## LiIr2 (space group Fd-3m)
MACE-MPA-0 (machine-learned potential) results
bulk modulus: 127 GPa

## SrVF6 (space group R-3m), (11-20)-plane biaxial strain: -1%
r2SCANh results
largest spin moment on one atom: 0.837 μB
energy relative to the unstrained cell: -0.457 meV/atom
mean in-plane stress, positive in tension: -1.020 GPa

## Mg6TiO8 (space group Fm-3m), +0.75% uniaxial strain along [001]
r2SCAN results
energy relative to the unstrained cell: 0.365 meV/atom
uniaxial stress, positive in tension: 1.550 GPa

## Zr4AgAl3 (space group I4/mmm)
HSE06 results
theoretical band gap: 0.00 eV

## Sn6SiGe3 (space group R3m)
HISS results
energy of mixing from Sn3Ge2 and Sn3Si2 in the R3m structure: -1.214 meV/atom

## molybdenum monoarsenide (space group P4/nmm)
HISS results
lowest optical phonon at the zone centre (negative if imaginary): 139.6 cm⁻¹

## Ga4TeSe2S (space group Pm)
HSE06+D3(BJ) results
remark: without LO-TO splitting
highest zone-center phonon frequency: 342 cm⁻¹

## Al2S2Se (space group Imm2), on the lattice of Ga2S2Se
LDA results
theoretical band gap: 0.95 eV

## Ga2LuAlS6 (space group R3)
PBEsol results
elastic Debye temperature: 314.3 K

## HgGa2S2Se2 (space group C2), pressure: 1 GPa
PBEsol results
remark: doubtful
static dielectric constant: 12.4

## CaAu2O4 (space group I41/a)
PBEsol+D3 results
remark: doubtful: it includes the strain energy of another functional's geometry
formation energy: -1.30 eV per atom

## TiNb2Cr (space group P4/mmm), in the TiV2Cr lattice
PBEsol+SOC results
density of states within about 0.2 eV of the Fermi level: 1.213 states/eV per atom